First-principles data

PBE0-D3(BJ) on r2SCAN+rVV10 geometries predicts that the reaction Si-O + HCl → Si-Cl + H-O of one molecule with one Si-O bond in amorphous HfSiO4 (at one 1.61 Å bond picked for a low transition state, with the attacked Si bonded to 4 O, and the leaving O to 1 Si and 1 Hf at an angle of 109° to the bond) (remark: a learned potential made the glass; the molecule splits at another bond first; the attacked bond doesn't fully break) has a calculated product-state energy gap of the cell at the Gamma point of 6.87 eV.
HSE06 on r2SCAN geometries predicts that an O atom (bonded to 3 In; 2.83 Å from the defect) at an O vacancy (charge +2; the missing O was bonded to 1 In and 2 Ga; nearest metals In at 2.2 Å, Ga at 2.4 Å, Ga at 2.8 Å, In at 2.9 Å and In at 3.4 Å) in a-In-Ga-O (cation ratio In:Ga = 1:1) (remark: such values missed their lab check; a learned potential made the glass; includes a lasting rearrangement of the glass) has a C_Q (e²qQ/h) of ¹⁷O of 5.42 MHz.
r2SCAN+rVV10 on rescaled PBEsol geometries gives a foreign Ru atom on the (111) crystal face of Ir (#225) (unreconstructed stepped (332) surface, 12.5 Å wide terraces, close-packed B steps with triangular microfacets, decorated with one Ru adatom every 8.1 Å along the edge) (remark: relaxed with another moment than this method's; a lower electronic state may be missing) a local magnetic moment on Ru of 2.0 μB.
r2SCAN molecular dynamics predicts that the Ga recoil in GaSb (#216) (one simulation of a primary knock-on atom with 4 bonds to antimony, 0 K cell of 144 atoms, launched with 6.31 eV roughly 3° off [-1-1-1] and 68° from head-on toward a bonded neighbor, launch line passing 2.3 Å from the antimony atom 4.5 Å ahead) has a number of surviving Ga vacancies of 1, a number of surviving Sb vacancies of 0.00, a final count of defect atoms (interstitials + shifted atoms + antisites) of 1, a number of replacement atoms (excluding antisites) of 0.00 and a final distance of the primary recoil atom from its original lattice site of 5.2 Å.
rev-vdW-DF2//r2SCAN+rVV10 predicts that the ligand transfer O* + COCl2 → O-COCl* + Cl*, which hands Cl to a top Si atom (originally bonded to 4 O) on amorphous SiO2 with 1.4 free OH per nm² (1.45 nm² cell) (remark: not checked against measurements; one patch of a glass that a learned potential made; the site is in a strained three-membered ring; the surface is metastable, as it has a lower form) has a reaction barrier with respect to the adsorbed reactant of 1.54 eV, an apparent activation barrier relative to the separated reactants of 1.07 eV, an activation barrier in the reverse direction of 2.24 eV and a largest cumulative energy rise between any state and a later one on the reaction pathway of 1.54 eV.
r2SCAN+rVV10 gives Hf<sub>0.5</sub>Zr<sub>0.5</sub>O<sub>2</sub>:Ga (Pca2₁, 12.5% cation-site substitution, 3.12% of O sites vacant for charge balance) (coherent with the (001) plane of the polar phase at +2% biaxial strain, in its own most stable orientation, one SQS supercell (Hf<sub>14</sub>Zr<sub>14</sub>Ga<sub>4</sub>O<sub>62</sub>)) a volume per cation site of 34.00 Å^3 and a mean biaxial stress (tension positive) of 4.5 GPa.
r2SCAN+rVV10 on rescaled r2SCAN geometries gives interstitial N (N<sub>i</sub>) in Ni<sub>2</sub>Al<sub>3</sub> (#164) (p(NH<sub>3</sub>) = p(H<sub>2</sub>) = 1 bar, assuming no compound formation) (remark: not checked against measurements; the lowest interstitial has a host atom off its site, which may take a high barrier to reach; in the undisturbed crystal it would dissolve less, bind to vacancies more strongly and perhaps move faster) a common logarithm of the equilibrium N-to-host atom ratio in solid solution at 100 °C of -14.4, a common logarithm of the equilibrium N-to-host atom ratio in solid solution at 400 °C of -7.1 and a common logarithm of the equilibrium N-to-host atom ratio in solid solution at 800 °C of -3.5.
HSE06//r2SCAN+rVV10 predicts that diamond(111), with one H on each top C atom, after adsorbing 1.1 O per nm² (0.88 nm² cell) (remark: r2SCAN+rVV10 missed its lab check on level shifts) has a HOMO level of the slab's upper half relative to vacuum of -4.38 eV and a lowest unoccupied eigenvalue of the upper half of the slab, aligned to the vacuum level of -0.59 eV.